Calculated properties

* nitrogen on the silicon site near the SiO2/silicon(001) interface, 2.9 Å into the Si from interface 2, at a site bonded to 4 Si: TASK (remark: one site in one model; shallow levels aren't counted) stable charge with the Fermi level at the VBM of Si 0.00 e, stable charge with the Fermi level at the CBM of Si -1 e
* nitrogen on the silicon site near the Si3N4/silicon(001) interface, depth in Si = 9.0 Å, relative to interface 2: r²SCAN (remark: one site in one model; shallow levels aren't counted) stable charge with the Fermi level at the VBM of Si 0.00 e, stable charge with the Fermi level at the CBM of Si -1 e